Calculated properties

| crystal | system | functional | remark | result |
|---|---|---|---|---|
| amorphous Al2O3 with 7.2 OH per nm², carrying the product of O-H* + Mo(PhEt)2 → O-Mo(PhEt)(PhEt·H)* | reaction Mo(PhEt)(PhEt·H)* + H2 → MoH(PhEt)* + PhEt·H2, 2.22 nm² cell, gas at 10 Pa | transition-state theory on rev-vdW-DF2//r²SCAN+rVV10 | not checked against measurements; one patch of a glass that a learned potential made; the slab has a lower form; with estimated vibrations | E<sub>a</sub> for desorption of the gaseous product (Arrhenius, 250 °C) 1.09 eV; base-10 logarithm of the product desorption rate constant in s⁻¹ at 250 °C 9.0 |
| wz-CoO(0001) with 5.7 bridging OH nm⁻², as a model of the native oxide on cobalt | reaction O-H* + MoO2Cl2 → O-MoO2Cl* + HCl at a full inhibitor layer of acetylacetone (enol) (bound by Hacac + OH* → C5H7O2* + H2O; 2.8 per nm²), less one molecule per cell,, in-plane cell area 1.40 nm², pressure of the gas 10 Pa | transition-state theory on optB88-vdW//r²SCAN+rVV10 | not checked against measurements; other bonds change too; this method nearly closes the oxide's gap; with estimated vibrations | E<sub>a</sub> for desorption of the gaseous product (Arrhenius, 400 °C) 0.50 eV; base-10 logarithm of the product desorption rate constant in s⁻¹ at 400 °C 12.5 |
| amorphous Si3N4 with 4.3 NH2 and 4.3 NH per nm² | reaction N-H* + Y(MeCp)3 → N-Y(MeCp)2* + MeCpH (Y(MeCp)3 = tris(methylcyclopentadienyl)yttrium), 1.16 nm² cell, gas at 10 Pa | transition-state theory on HSE06-D3(BJ)//r²SCAN+rVV10 | not checked against measurements; its edge-sharing tetrahedra may be unusually reactive; one patch of a glass that a learned potential made; the reference surface relaxed to a lower form; the slab has a lower form | E<sub>a</sub> for desorption of the gaseous product (Arrhenius, 250 °C) 0.70 eV; base-10 logarithm of the product desorption rate constant in s⁻¹ at 250 °C 10.4 |
| Si-OH/Ge-H-terminated Si<sub>0.5</sub>Ge<sub>0.5</sub>(100), every dimer having OH on its Si and H on its Ge, on alternate sides of the row | reaction O-H* + MoF6 → O-MoF5* + HF, in-plane cell area 1.22 nm², pressure of the gas 10 Pa | transition-state theory on r²SCAN+rVV10 | not checked against measurements; one random arrangement of the alloy | E<sub>a</sub> for desorption of the gaseous product (Arrhenius, 250 °C) 0.31 eV; log10(ν<sub>des</sub> / s⁻¹) of the gaseous product at 250 °C 15.4; base-10 logarithm of the product desorption rate constant in s⁻¹ at 250 °C 12.4 |